Simulation summary

When an N atom (bonded to 3 C; one of 2 alike) of intact adsorbed 1,3-dimethylimidazol-2-ylidene on a-SiO₂ (4.1 Si-CH₃/nm²) (adsorbate coverage of 0.69 per nm²) is calculated with PBEsol ΔSCF on r2SCAN+rVV10 geometries (remark: its lab check passed, but had no case like this; one small patch, and a learned potential made the glass), the BE(N 1s) relative to E_vac of the surface prior to adsorption (single-line experimental calibration) is 406.58 eV.
We ran PBEsol ΔSCF on r2SCAN+rVV10 geometries on an N atom (in C6H18N3Ti; bonded to 2 C and Ti; one of 3 alike) of the adsorbed product of the step N-H* + Ti(NMe2)4 → N-Ti(NMe2)3* + HNMe2 on β-Si3N4(0001) with 6.0 NH2 and 6.0 NH per nm² (coverage 0.67 per nm²) (remark: its lab check passed, but had no case like this; the product may have lower forms) and found that its BE(N 1s) relative to E_vac of the surface prior to adsorption (single-line experimental calibration) is 402.20 eV and its XPS chemical shift of N 1s from the substrate component is 1.65 eV.
We ran RPBE ΔSCF on r2SCAN+rVV10 geometries on an N atom (bonded to 3 C) of gaseous trimethylamine (NMe3) (molecule in isolation) and found that its N 1s CEBE (vs. vacuum, calibrated to one measured line) is 404.74 eV and its shift in N 1s core ionisation energy relative to nitrogen attached to 3 H in NH₃ gas is -0.78 eV.
When an N atom (in C2H6N; bonded to 2 C, and to 2 Mo of the surface) of reacted ZrCp(NMe2)3 (split into C9H17N2Zr (on Mo and O) and C2H6N (on Mo)) on O-covered Mo(110) (0.50 ML, threefold sites, 2×1) (adsorbate coverage of 0.89 per nm²) is calculated with PBEsol ΔSCF on r2SCAN+rVV10 geometries (remark: its lab check passed, but had no case like this; other products may be lower), the nitrogen 1s electron binding energy below the Fermi level after calibration against a single experimental peak is 398.50 eV.
We ran RPBE ΔSCF on r2SCAN+rVV10 geometries on an N atom (in C2H6N; bonded to 2 C, and to Si of the surface) of reacted Ta(NMe2)5 (split into C8H24N4Ta (on Co and Si) and C2H6N (on Si)) on clean CoSi₂(111) with the surface stacking sequence Si/Co/Si (adsorbate coverage of 0.91 per nm²) (remark: its lab check passed, but had no case like this; other products may be lower) and found that its nitrogen 1s electron binding energy below the Fermi level after calibration against a single experimental peak is 398.03 eV.
We ran HSE06 ΔSCF on r2SCAN+rVV10 geometries on an N atom (bonded to 2 C and Si, and to Si of the surface) of intact adsorbed SiH3(NEt2) on bare Si(100), with buckled dimers (p(2×2)) (coverage 0.85 per nm²) (remark: its lab check passed, but had no case like this; at best metastable, as a reacted form is lower) and found that its BE(N 1s) relative to E_vac of the surface prior to adsorption (single-line experimental calibration) is 404.95 eV.
We ran HSE06 ΔSCF on r2SCAN+rVV10 geometries on an N atom (bonded to H and 2 C) of gaseous ethylmethylamine (HNEtMe) (molecule in isolation) and found that its N 1s CEBE (vs. vacuum, calibrated to one measured line) is 404.65 eV and its shift in N 1s core ionisation energy relative to nitrogen attached to 3 H in NH₃ gas is -0.87 eV.
When an N atom (in NH2; bonded to 2 H, and to 2 Rh of the surface; one of 2 alike) of the adsorbed product of the step N2H4 → NH2* + NH2* (N2H4 dissociates at its N-N bond) on clean Rh(111) (adsorbate coverage of 1.01 per nm²) is calculated with PBEsol ΔSCF on r2SCAN+rVV10 geometries (remark: the product may have lower forms), the nitrogen 1s electron binding energy below the Fermi level after calibration against a single experimental peak is 398.19 eV.
We ran RPBE ΔSCF on r2SCAN+rVV10 geometries on an N atom (in C2H6N; bonded to 2 C, and to Ta of the surface) of reacted SiMe3(NMe2) (split into C3H9Si (on N) and C2H6N (on Ta)) on adsorbate-free cubic-phase TaN(100) with structural distortion (adsorbate coverage of 0.65 per nm²) (remark: its lab check passed, but had no case like this; the thin slab distorts; the surface is metastable, as it has a lower form; the slab is probably too thin, so it may be 0.4 eV off; other products may be lower) and found that its nitrogen 1s electron binding energy below the Fermi level after calibration against a single experimental peak is 398.11 eV and its XPS chemical shift of N 1s from the substrate component is -0.34 eV.
When an N atom (in C4H13NSi2; bonded to H and 2 Si, and to Ir of the surface) of reacted SiMe3(NHSiMe3) (split into C4H13NSi2 (on Ir) and 2 × CH3 (on Ir)) on clean Ir(111) (adsorbate coverage of 0.98 per nm²) is calculated with RPBE ΔSCF on r2SCAN+rVV10 geometries (remark: its lab check passed, but had no case like this; other products may be lower), the nitrogen 1s electron binding energy below the Fermi level after calibration against a single experimental peak is 398.04 eV.
We ran HSE06 ΔSCF on r2SCAN+rVV10 geometries on a surface N atom (bonded to H and 3 Al; level with the adsorbate-free surface's top heavy atom) beside reacted H2O (split into OH (on Al) and H (on N)) on clean AlN(101̄0) surface (adsorbate coverage of 1.08 per nm²) (remark: its lab check passed, but had no case like this; other products may be lower) and found that its BE(N 1s) relative to E_vac of the surface prior to adsorption (single-line experimental calibration) is 402.25 eV and its XPS chemical shift of N 1s from the substrate component is 1.13 eV.
We ran RPBE ΔSCF on r2SCAN+rVV10 geometries on an N atom (bonded to 2 C and Si) of gaseous (diethylamino)trimethylsilane (SiMe3(NEt2)) (molecule in isolation) and found that its N 1s CEBE (vs. vacuum, calibrated to one measured line) is 403.33 eV and its shift in N 1s core ionisation energy relative to nitrogen attached to 3 H in NH₃ gas is -2.19 eV.
We ran LAK ΔSCF on r2SCAN geometries on the mean line of the regular N atoms inside the electrode in a stack of amorphous HfO₂ sandwiched between TiN(001) electrodes (remark: one small model of the interface; the stack has a lower, rebuilt form) and found that its N 1s CEBE (zero at EF, scale calibrated to one measured line) is 397.06 eV.
When an N atom (bonded to H, C and N, and to Ru of the surface) of intact adsorbed 1,2,4-triazole on clean Ru(0001) (adsorbate coverage of 0.99 per nm²) is calculated with PBEsol ΔSCF on r2SCAN+rVV10 geometries (remark: its lab check passed, but had no case like this), the nitrogen 1s electron binding energy below the Fermi level after calibration against a single experimental peak is 400.72 eV.
We ran RPBE ΔSCF on r2SCAN+rVV10 geometries on an N atom (bonded to 2 Si and 2 Ni of the surface) of reacted NF3 (split into N (on Ni and Si) and 3 × F (on Si)) on bare Pnma-NiSi(010) (shortest cell edge along b) (adsorbate coverage of 0.89 per nm²) (remark: its lab check passed, but had no case like this; the thin slab distorts; the surface is metastable, as it has a lower form; other products may be lower) and found that its nitrogen 1s electron binding energy below the Fermi level after calibration against a single experimental peak is 396.86 eV.
We ran r2SCAN ΔSCF on an N atom (bonded to 5 Ti at 2.00 to 2.15 Å; 2.1 Å from the defect's centre; 1.1 Å into the electrode from the electrode's outer plane that the polarization points towards) (the higher in binding energy of 2 such) at a Ti vacancy (in the electrode's outer plane that the polarization points towards) in a stack of TiN(111)/o-Hf₀.₅Zr₀.₅O₂/TiN(111) heterostructure with extra O at an areal density of 5.6 nm⁻² (remark: atoms' shifts narrowly missed their lab check; one small model of the interface; the oxide has a head-to-head domain wall) and found that its N 1s CEBE (zero at EF, scale calibrated to one measured line) is 396.95 eV and its shift in the nitrogen 1s binding energy from its average in the interior of the electrode in the structure without the defect is -0.02 eV.
When an N atom (bonded to 2 H and C, and to Al of the surface) of intact adsorbed MeNH2 on amorphous Al₂O₃ surface with OH at an areal density of 7.2 nm⁻² (adsorbate coverage of 0.90 per nm²) is calculated with r2SCAN ΔSCF on r2SCAN+rVV10 geometries (remark: one small patch, and a learned potential made the glass; the surface is metastable, as it has a lower form), the BE(N 1s) relative to E_vac of the surface prior to adsorption (single-line experimental calibration) is 406.20 eV.
We ran r2SCAN ΔSCF on r2SCAN+rVV10 geometries on an N atom (bonded to H and 2 C, and to Al of the surface) of intact adsorbed HNMe2 on clean NiAl(110) surface (adsorbate coverage of 1.08 per nm²) (remark: its lab check passed, but had no case like this) and found that its nitrogen 1s electron binding energy below the Fermi level after calibration against a single experimental peak is 400.33 eV.
We ran PBEsol ΔSCF on r2SCAN+rVV10 geometries on an N atom (bonded to 3 F, and to Ti of the surface) of intact adsorbed NF3 on clean TiN(100) surface (adsorbate coverage of 0.86 per nm²) (remark: its lab check passed, but had no case like this; at best metastable, as a reacted form is lower) and found that its nitrogen 1s electron binding energy below the Fermi level after calibration against a single experimental peak is 404.91 eV and its XPS chemical shift of N 1s from the substrate component is 7.48 eV.
When an N atom (bonded to 2 Si at 1.62 to 1.63 Å with an angle of 130°; 0.0 Å from the defect's centre; 1.8 Å into the amorphous SiO2 from the interface) at an N dangling bond (backed by two Si) (charge -1; 1.8 Å into the amorphous SiO2 from the interface) in a stack of model of the nitrided Si(001)–SiO₂ interface is calculated with r2SCAN ΔSCF on HSE06 geometries (remark: atoms' shifts narrowly missed their lab check; one small model of the interface), the N 1s core-level binding energy referenced to the Si VBM, calibrated against one measured line is 394.64 eV.
When a surface N atom (bonded to H and Ga, and to Hf of the adsorbate; accepting an H bond from N, donating an H bond to N; level with the adsorbate-free surface's top heavy atom) beside the adsorbed product of the step N-H* + HfCl4 → N-HfCl3* + HCl on GaN(10-10), with one NH2 on each top Ga and one H on each top N (coverage 1.01 per nm²) is calculated with PBEsol ΔSCF on r2SCAN+rVV10 geometries (remark: its lab check passed, but had no case like this; the product may have lower forms), the BE(N 1s) relative to E_vac of the surface prior to adsorption (single-line experimental calibration) is 400.96 eV and the XPS chemical shift of N 1s from the substrate component is -0.28 eV.
When an N atom (bonded to 2 C and Zr, and to Mg of the surface; one of 3 alike) of intact adsorbed ZrCp(NMe2)3 on clean MgO(100) surface (adsorbate coverage of 0.71 per nm²) is calculated with PBEsol ΔSCF on r2SCAN+rVV10 geometries (remark: its lab check passed, but had no case like this; a bond of the surface opens), the BE(N 1s) relative to E_vac of the surface prior to adsorption (single-line experimental calibration) is 402.50 eV.
We ran HSE06 ΔSCF on r2SCAN+rVV10 geometries on an N atom (bonded to H and 2 C) of gaseous N,N'-diisopropylformamidine (HiPr-fmd) (molecule in isolation) and found that its N 1s CEBE (vs. vacuum, calibrated to one measured line) is 404.98 eV and its shift in N 1s core ionisation energy relative to nitrogen attached to 3 H in NH₃ gas is -0.54 eV.
When an N atom (bonded to 2 C and Hf; accepting an H bond from O) of intact adsorbed Hf(NEtMe)4 on hydroxylated monoclinic HfO₂(1̄11) surface (2.3 terminal OH/nm², 2.3 bridging OH/nm²) (adsorbate coverage of 0.76 per nm²) is calculated with r2SCAN ΔSCF on r2SCAN+rVV10 geometries (remark: its lab check passed, but had no case like this), the BE(N 1s) relative to E_vac of the surface prior to adsorption (single-line experimental calibration) is 402.58 eV.